First-principles data

HSEsol gives Mn2Rh3Sb in P-3m1 a calculated band gap of 0.00 eV. GGA-PBEsol gives the (110) VPt4 surface in I4/m (13.0-Å-thick slab) a calculated band gap of 0.00 eV. r²SCAN gives the (100) V5Mo2 surface in C2/m (13.4-Å-thick slab) a calculated band gap of 0.00 eV. HSE gives the (10-11) SrCa8Bi6 surface in R-3 (14.8-Å-thick slab) a calculated band gap of 0.86 eV. GGA-PBEsol gives the (100) BeAg2SnS4 surface in I-42m (10.5-Å-thick slab) a calculated band gap of 0.88 eV. GW (G0W0@r2SCAN) predicts that MgHgZn2Te4 in I-42m has a calculated band gap of 2.06 eV. HSE predicts that the (11-20) surface of β-SrCN2 in R-3m (5.9 Å film) has a calculated band gap of 3.00 eV. HSE gives the (100) NbW2 surface in Cmmm (8.0-Å-thick slab) a calculated band gap of 0.00 eV. HSEsol predicts that Ni2Si in I4/mmm has a calculated band gap of 0.00 eV. In the lab, Ni2Si (Pnma) shows a band gap of 0 eV (metallic, no gap). HSE gives the (101) ZrCo2Ni4 surface in I4/mmm (3.7-Å-thick slab) a calculated band gap of 0.00 eV. r2SCAN+SOC predicts that the (10-10) surface of MgHfSn2 in R-3m (8.6 Å film) has a calculated band gap of 0.00 eV. TM gives the (0001) Sc3Zr surface in P63/mmc (5.1-Å-thick slab) a calculated band gap of 0.00 eV. r²SCAN gives SnGe4Se2Te3 in R3m a calculated band gap of 0.20 eV. r2SCAN+D3(BJ)-ATM gives the (010) V2Ti2O7 surface in C2/m (8.6-Å-thick slab) a calculated band gap of 0.00 eV. HSE predicts that the (11-20) Hf4C2AsTe surface in P-6m2 (8.6-Å-thick slab) has a calculated band gap of 0.00 eV. r2SCAN+rVV10 gives the (001) Fe2GeO5 surface in Cmcm (14.2-Å-thick slab) (remark: doubtful: the gap is so narrow that the bands may be crossed or inverted) a calculated band gap of 0.07 eV. HSE gives ZrTa7C4 in P3m1 a calculated band gap of 0.00 eV. r2SCAN+rVV10 gives the (100) PbB2Se4 surface in I422 (3.7-Å-thick slab) a calculated band gap of 1.00 eV. r2SCAN+rVV10 predicts that the (100) CrGeO4 surface in I41md (9.3-Å-thick slab) has a calculated band gap of 0.00 eV. HSEsol gives IrF3 in R-3c a calculated band gap of 3.11 eV. OFR2 predicts that SrPt2InSb in P21/m has a calculated band gap of 0.00 eV. HISS+SOC gives the (010) HgZn4S2Te3 surface in Cm (8.3-Å-thick slab) a calculated band gap of 2.69 eV. HSE predicts that a (100)-oriented film of Pd2ZnIn2 (thickness: approx. 10 Å, indexing: ordered cell, substitution: Sn for outermost In) has a calculated band gap of 0.00 eV. r2SCAN+SOC predicts that the (101) La2Sb surface in P4/nmm (12.3-Å-thick slab) has a calculated band gap of 0.00 eV. Experiment gives bulk La2Sb (I4/mmm) a band gap of 0 eV (a metal, no gap). HISS+SOC gives InSnI3 in C2/m a calculated band gap of 2.13 eV. r2SCAN+rVV10+SOC predicts that Ba2MgSn6 in P-3m1 has a calculated band gap of 0.00 eV. HSE12s predicts that an ultrathin sheet of SnPt3S8 in P2/m (3L) has a calculated band gap of 2.10 eV. AM05 predicts that NaCl-type InSe has a calculated band gap of 0.00 eV. In the lab, InSe (γ, R3m) shows a band gap of 1.29 eV. optB86b-vdW gives an ultrathin sheet of Zr2WTiTe8 in C2/m (2L) a calculated band gap of 0.00 eV. HSE predicts that the (101) surface of Cs2GeCl4Br2 in I4/mmm (11.9 Å film) has a calculated band gap of 3.18 eV. r²SCAN gives Ba4SbTe2Br in I4/mmm a calculated band gap of 0.94 eV. GGA-PBEsol predicts that the (100) MgTi2Pt2 surface in P4/mbm (3.8-Å-thick slab) has a calculated band gap of 0.00 eV.